{"compound": "a-InGaZnO (In:Ga:Zn = 2:1:1)", "system": "Zn atom (bonded to 4 O; 3.21 Å from the defect) at an O vacancy (charge 0; the missing O was bonded to 1 In and 2 Ga; nearest metals Ga at 1.6 Å, Ga at 1.6 Å, In at 2.1 Å, Zn at 3.2 Å and In at 3.2 Å)", "method": "LAK on r2SCAN geometries", "remark": "such values missed their lab check; a learned potential made the glass; the sign means little, as η is near 1", "zinc-67 quadrupolar coupling C_Q [MHz]": -26.5}
{"compound": "the gas-phase addition WOF4 + CH3OH → W(CH3O)(OH)F4", "method": "ωB97M-V//ωB97X-D3(BJ) (ωB97X-V for some structures)", "κ_Eck at 100 °C for the highest-lying TS": 4.7, "κ_Eck at 200 °C for the highest-lying TS": 2.5, "κ_Eck at 300 °C for the highest-lying TS": 1.8, "κ_Eck at 400 °C for the highest-lying TS": 1.5}
{"compound": "short-circuited Au(111)/wurtzite AlN(0001)/Au(111) capacitor", "system": "8 cation layers thick, fcc Au strained to match the film, abrupt interfaces, single domain", "method": "PBEsol on r2SCAN+rVV10 geometries", "remark": "the same calculation in r2SCAN+rVV10 missed its lab check; the electrode is strained by up to 6.6%; includes any change in the interface's bonding", "Φ_n(P away from electrode) − Φ_n(P toward electrode) [eV]": 1.05}
{"compound": "wurtzite AlN with La on 8.33% of the cation sites", "system": "(0001) film at +3% biaxial strain, one quasi-random Al44La4N48 cell", "method": "r2SCAN meta-GGA", "remark": "not checked against measurements", "a-axis length [angstrom]": 3.279, "lattice parameter c [angstrom]": 4.980}
{"compound": "wurtzite AlN with Sc on 16.7% of the cation sites, with the dopants filling adjacent basal planes in turn", "system": "stress-free, Al40Sc8N48 cell", "method": "r2SCAN+rVV10", "effective number of nearest neighbors of Al": 4.0, "mean bond distance of Al to its bonded neighbours [angstrom]": 1.905, "effective number of nearest neighbors of Sc": 3.9, "mean bond distance of Sc to its bonded neighbours [angstrom]": 2.028, "effective number of nearest neighbors of N": 3.9, "mean bond distance of N to its bonded neighbours [angstrom]": 1.919}
{"compound": "pair of neutral Ne and Sb atoms in vacuum", "system": "lowest-energy state found, μ > 0 for Sb(δ+) polarity", "method": "scalar-relativistic r2SCAN", "dipole moment at R = 0.2 Å [D]": 4.01, "dipole moment at R = 0.25 Å [D]": 3.75, "dipole moment at R = 0.3 Å [D]": 1.89, "dipole moment at R = 0.35 Å [D]": 0.17, "dipole moment at R = 0.4 Å [D]": 0.19, "dipole moment at R = 0.45 Å [D]": 0.78}
{"compound": "gas-phase dissociative ionization e⁻ + Te(iPr)Cl → TeCl⁺ + iPr + 2 e⁻", "method": "B2GP-PLYP-D3(BJ)//ωB97X-D3(BJ)", "remark": "not checked against measurements", "thermodynamic threshold (T = 0 K) [eV]": 10.91}
{"compound": "tetragonal Ta₄N₃", "space_group": "I4/mmm", "system": "Ruᵢ defect, alloy with ordered site occupancies", "method": "optB86b-vdW on r2SCAN geometries", "remark": "not checked against measurements", "solution energy of Ru relative to bulk Ru [eV]": 5.75}
{"compound": "sublimation Ga2(OtBu)6(s) → Ga2(OtBu)6(g)", "system": "molecular crystal, space group P-1, 1 formula unit per primitive cell, hypothetical packing copied from the In analogue, an ordered model of a disordered crystal", "method": "rev-vdW-DF2", "remark": "this method missed its lab check on differences between like compounds", "zero-point contribution to ΔH_sub [kJ mol⁻¹]": -2.6}
{"compound": "an isolated pair of neutral Si and Ti atoms", "system": "lowest electronic state found, the interaction energy over the bare nuclei's repulsion", "method": "scalar-relativistic r2SCAN", "remark": "not checked against measurements; r2SCAN's free Ti atom has a configuration that isn't the lowest in CCSD(T)", "screening function χ at an internuclear separation of 0.8 Å": 0.0317, "screening function χ at an internuclear separation of 0.9 Å": 0.0228, "screening function χ at an internuclear separation of 1 Å": 0.0158, "screening function χ at an internuclear separation of 1.1 Å": 0.0107, "screening function χ at an internuclear separation of 1.2 Å": 0.00727, "screening function χ at an internuclear separation of 1.3 Å": 0.00493}
{"compound": "wz-GaN with Ti and compensating vacancies on 12.5% and 4.17% of the cation lattice sites, respectively", "system": "zero pressure, single Ga₄₀Ti₆N₄₈ SQS realization, uniform (no nucleation or domain walls) switching through the layered hexagonal structure", "method": "r2SCAN meta-GGA", "remark": "not checked against measurements", "activation barrier for ferroelectric switching [meV per formula unit]": 343.9, "energy difference between the reversed and initial states at fixed dopant positions [meV per formula unit]": 21.6, "P_s along c (ΔP/2) [μC cm⁻²]": 131.1}
{"compound": "TiSi", "space_group": "Pnma", "system": "free-standing 0.48 nm diameter [001] nanowire, 6 atoms per repeat, as Ti3Si3", "method": "PBEsol on rescaled r2SCAN geometries", "remark": "partly reconstructed from the ideal cut; functionals differ widely on its moments", "density of states at the Fermi level [states/(eV atom)]": 0.750}
{"compound": "solid W(C12H18)(CO)3 (C12H18 has SMILES Cc1c(C)c(C)c(C)c(C)c1C)", "system": "molecular crystal, space group Pbca, 8 formula units per primitive cell, hypothetical packing copied from the Cr analogue", "method": "r2SCAN-D4//rev-vdW-DF2", "remark": "the same calculation in rev-vdW-DF2 missed its lab check on differences between like compounds", "E_sub (no ZPE or thermal corrections) [kJ mol⁻¹]": 125.1, "enthalpy of sublimation at 298 K, estimated as the static sublimation energy minus 2RT [kJ mol⁻¹]": 120.1, "D4 term of the sublimation energy excluding zero-point and thermal effects [kJ mol⁻¹]": 66.1}
{"compound": "BO adsorbed on Al-terminated Al3Ta(110)", "method": "rev-vdW-DF2", "remark": "this method missed its lab check", "formation energy relative to BH₃(g), H₂O(g) and H₂(g) [eV]": -1.78}
{"compound": "diamond cubic Si", "space_group": "Fd-3m", "system": "interstitial B", "method": "r2SCAN with HSE06 band edges", "remark": "a lower state may be missing", "ZPL position for hole capture by a center of charge -1 [eV]": 0.94, "relaxation energy E_rel (hole capture, initial charge -1) [eV]": 0.20, "mean energy of the phonons coupled to hole capture by a centre of charge -1 [meV]": 34, "Huang–Rhys factor S (lower bound, hole capture, q = -1)": 6.0, "classical hole capture barrier (q = -1) [eV]": 0.68, "photoluminescence linewidth at 300 K for recombination of a valence-band hole with the defect in charge state -1 [eV]": 0.26}
{"compound": "interstitial H in non-crystalline In₂O₃", "system": "E_F at CBM, ½H₂ as reference state, 180-atom structure no. 5", "method": "HSE06 hybrid DFT", "remark": "a learned potential made the glass; not checked against measurements", "formation energy at the most stable site in charge state +1 [eV]": -1.70, "E_form at the most stable site (q = -1, hydride only for q = -1) [eV]": 1.07, "minimum formation energy across sites in the -1 charge state (O–H configuration with two electrons trapped nearby) [eV]": 0.30}
{"compound": "hydrogen-passivated Si₀.₅Ge₀.₅(100)-(2×1) surface with a single H on every dimer atom", "system": "aniline adsorbed, 10 Pa gas pressure, 1.22 nm² cell", "method": "transition-state theory on r2SCAN+rVV10", "remark": "not checked against measurements; one random arrangement of the alloy", "log10(equilibrium coverage) of the molecularly adsorbed species at 250 °C, as a fraction of sites and with reactions neglected": -9.0}
{"compound": "rutile-type TiO₂ with 2 substitutional Al on the Ti sublattice and 1 vacancy on the O sublattice per 16-formula-unit cell", "system": "lowest arrangement found, stress-free, space group Fmm2, the ideal rutile cell's axes a ≤ b", "method": "DFT-LDA", "remark": "not checked against measurements; functionals disagree on whether it's polar; undoped rutile TiO2 comes out much too soft; includes local shifts around the defects", "average polar displacement of Ti along a [angstrom]": 0.034, "b component of the average Ti polar displacement [angstrom]": 0.034, "mean Ti polar displacement ⟨u_c⟩ [angstrom]": 0.000}
{"compound": "wurtzite Zn0.67Mg0.33O with Zr on 4.17% of the cation sites and compensating vacancies on 4.17% of the cation sites", "system": "stress-free, one quasi-random Zn28Mg16Zr2O48 cell", "method": "r2SCAN+rVV10", "average Born effective charge of Zn perpendicular to the c axis [e]": 2.01, "mean Z*_33 of Zn (3 ∥ c) [e]": 2.06, "average Born effective charge of Mg perpendicular to the c axis [e]": 1.89, "mean Z*_33 of Mg (3 ∥ c) [e]": 2.04, "average Born effective charge of Zr perpendicular to the c axis [e]": 3.99, "mean Z*_33 of Zr (3 ∥ c) [e]": 4.67}
{"compound": "pristine (101) face of TiO₂ in the anatase structure", "system": "ordered monolayer of the phosphonic acid C2H7O3P (R-PO(OH)2 → RPO3H* + H*, R = ethyl, H* on a surface anion), areal density 3.45 nm⁻², 2-molecule supercell", "method": "rev-vdW-DF2", "average number of bonds to the surface [per molecule]": 1.5, "mean molecule–substrate oxygen–titanium bond distance [angstrom]": 2.00}
{"compound": "La(iPrCp)3 adsorbed on bare Cu(111)", "system": "not dissociated, surface concentration 0.67E14 cm-2", "method": "r2SCAN+rVV10", "energy cost of deforming the surface to its adsorbed geometry [eV]": 0.06, "molecular deformation energy on adsorption [eV]": 0.28, "interaction energy of the strained adsorbate and surface in the distortion/interaction analysis [eV]": -2.23, "nonlocal dispersion contribution to the adsorption energy [eV]": -1.28}
{"compound": "fcc Ir(111) / 4 atomic planes of W2N (fcc metal with ordered N in half of its octahedral holes)(001) / fcc Ir(111) junction", "system": "stack listed bottom to top, 15:5:15 surface unit cells, maximum strain 2.8%, twist between close-packed rows of successive crystals 4° then 4°, leads aligned", "method": "r2SCAN + Landauer transport", "remark": "this method missed its lab check on sharp joins of pure metals; an idealized interface; a layer is distorted or partly rebuilt", "areal resistance [fΩ m²]": 3.00, "1 − T̄ (T̄ = mean electron transmission probability) [%]": 85.2, "Landauer–Büttiker conductance per unit area [×10¹⁵ S/m²]": 0.2842}
{"compound": "Hf₀.₅Zr₀.₅O₂ (Pca2₁) doped with Ce at 9.38% of the cation sublattice", "system": "σ = 0, single SQS configuration, Zr₁₅Hf₁₄Ce₃O₆₄", "method": "DFT (PBEsol)", "a-axis length [angstrom]": 5.268, "unit-cell edge b [angstrom]": 5.075, "lattice parameter c [angstrom]": 5.102}
{"compound": "amorphous In-Ga-Zn oxide (In:Ga:Zn = 3:2:1)", "system": "O atom (bonded to 1 In, 1 Ga and 1 Zn; 3.23 Å from the defect) at interstitial H (charge +1; as a hydroxyl; nearest metals Ga at 2.4 Å, Zn at 2.5 Å, Ga at 3.1 Å, In at 3.2 Å and Zn at 3.7 Å)", "method": "r2SCAN meta-GGA", "remark": "not checked against measurements; a learned potential made the glass; without the cell's charged background, about 0.2 eV higher per unit of positive charge; with the core hole its sign may differ", "initial-state ΔBE(O 1s) vs. the O mean in the defect-free film [eV]": -0.75, "initial-state oxygen 1s core-electron binding energy minus that of the same atom without the defect [eV]": 0.13}